Q: What does LC-ωPBE-D3(BJ)/SMD//B3LYP-D4 give for Ta-O cleavage by aqueous acetic acid in a TaO(OH)₂-OTaO(OH)₂ cluster representing Ta₂O₅ (1 M etchant, 3 more waters treated explicitly, bond from the metal to the incoming group forms first) (remark: this method missed its lab check; in ωB97M-V/SMD it lies below a neighboring minimum, so is no barrier from that side; includes the metal's uptake of water; the metal may hold too few waters; forms with a further bridge, which can be much lower, were left out)?
A: The Gibbs energy ΔG of transition state 3 (hydrogen transfer step) with respect to infinitely separated reactants at 25 °C is -67.6 kJ mol⁻¹.

Q: What does r2SCAN ΔSCF on r2SCAN+rVV10 geometries give for a C atom (bonded to H, N and C; one of 2 alike) of intact adsorbed pyridine on bare, unpassivated (1-102) surface of the α polymorph of Al₂O₃ (coverage 0.82 × 10¹⁴ cm⁻²) (remark: not checked against measurements)?
A: The initial-state part of the C 1s shift (relative to C bonded to H, N and C in gaseous pyridine) is 1.38 eV.

Task: estimate the ωB97M-V//r2SCAN+rVV10 result for the ligand transfer F* + B(CH3)3 → CH3* + BF(CH3)2, which hands CH3 to a top Zr atom (originally bonded to 5 F and 3 O) on fluorinated monoclinic ZrO2(-111), with 18.0 F per nm² (1.33 nm² cell) (remark: r2SCAN+rVV10 missed its lab check on barriers; the starting site has a lower form; the surface is metastable, as it has a lower form).
Answer: activation energy from the adsorbed state 1.28 eV, E_TS − E_separated reactants 0.85 eV, reverse barrier from the adsorbed products 0.35 eV and max_(i<j) (E_j − E_i) along the reaction path, including desorption 1.28 eV

Q: What does harmonic transition-state theory on rev-vdW-DF2 give for the reaction Co(tmeda)Cl2* → Co(CH3N(CH2)CH2CH2N(CH3)CH3)Cl2* + H* on Si-terminated CoSi2(111) precovered with 2.7 N(CH3)2 per nm² (1.49 nm² cell, tmeda: tetramethylethylenediamine) (remark: this method missed its lab check on clean surfaces' barriers; may be too fast, as any rise to the separated fragments isn't counted; further bonds break past the saddle)?
A: The base-10 logarithm of the reaction probability per incident gas molecule at 300 °C, if not blocked by the layer is -7.8.

Task: estimate the r2SCAN+rVV10//rev-vdW-DF2 result for the reaction Al(C2H5)(acac)* → Al(acac)* + C2H5* on Al/Ru-terminated RuAl(110) (acac: acetylacetonate) (remark: the same calculation in rev-vdW-DF2 missed its lab check; the slab's lower magnetic state isn't used).
Answer: activation energy (E_a) relative to the adsorbed reactant state 0.57 eV

Task: estimate the HSE06-D3(BJ)//r2SCAN+rVV10 result for the etch step COF2(g) → COF (on 1 As) + F (on 1 Ga) (COF2 breaking its C-F bond) on pristine GaAs(110) (supercell cross-section 1.35 nm²) (remark: not checked against measurements).
Answer: adsorption energy E_ads before reaction (negative = exothermic) -0.44 eV and reaction energy from separated reactants to product -0.81 eV

Q: What does r2SCAN on HSE06 geometries give for the Si_Hf–Zr_Hf complex in monoclinic HfO₂ (charge +1, spin 1/2, about C1 symmetry, nucleus: Si with 5 O at 1.70 to 1.89 Å, part of the defect, 2.76 Å from the atom with the most spin) (remark: the isotropic part lacks core polarization)?
A: The Si-29 contact hyperfine constant is 16.9 MHz and the ²⁹Si dipolar hyperfine coupling T (A∥ = a_iso + 2T) is -0.49 MHz.

Q: What does DFT-LDA give for La/P co-substituted anatase TiO₂ with 1 La and 1 P on the Ti sublattice per 16 f.u. (lowest-energy configuration found, relaxed to zero stress, space group P1, parent anatase axes with a ≤ b, single domain at 0 K and constant strain) (remark: the same calculation in r2SCAN+rVV10 missed its lab check; the cell is polar, so this may be a frozen ferroelectric's response)?
A: The min. principal dielectric constant (static) is 24.1, the middle eigenvalue of the static dielectric tensor is 39.9 and the highest principal value of the static permittivity tensor is 46.9.